Computed values

At the PBEsol level, ordered Cd0.5Mg0.5S0.5Te0.5 in #156 shows an energy of formation of -0.72 eV per atom. According to LDA, a sheet of gamma-GaSe in R3m (1 layer) (remark: doubtful: it includes the strain energy of another functional's geometry) has an energy of formation of -0.50 eV per atom. According to PBE, Fe3Ir4In in Pmmm (remark: doubtful: it includes the strain energy of another functional's geometry) has an energy of formation of 0.10 eV per atom. At the SevenNet-l3i5 (machine-learned potential) level, ordered Ca0.25Sr0.75 in #221 shows an energy of formation of 0.01 eV per atom. At the LDA level, cubic perovskite KMgF3 in Pm-3m (remark: doubtful: it includes the strain energy of another functional's geometry) shows an energy of formation of -3.45 eV per atom. At the r²SCAN level, Pt2Si2Th in #129 shows an energy of formation of -1.19 eV per atom. According to LAK, CdPb3Se5Zn in #8 (remark: doubtful: it includes the strain energy of another functional's geometry) has an energy of formation of -0.64 eV per atom. At the PET-OMat-S (machine-learned potential) level, ZrSnSe4 in P2/m (remark: doubtful: it includes the strain energy of another functional's geometry) shows an energy of formation of -0.77 eV per atom. At the MACE-MPA-0 (machine-learned potential) level, ZnCd3O4 in P-43m shows an energy of formation of -1.23 eV per atom. According to r²SCAN, tantalum pentoxide in #59 (remark: doubtful: it includes the strain energy of another functional's geometry) has an energy of formation of -3.10 eV per atom. Experimentally, Ta2O5 (phase not stated) has a formation enthalpy of -489 kcal/mol (298 K). At the vdW-DF-cx level, a 2D form of Se4SnV in #10 (1-layer-thick film) (remark: doubtful: it includes the strain energy of another functional's geometry) shows an energy of formation of -0.40 eV per atom. At the r²SCAN level, ordered SnSi0.5Ge2.5Pb in #5 (remark: doubtful: it includes the strain energy of another functional's geometry) shows an energy of formation of 0.12 eV per atom.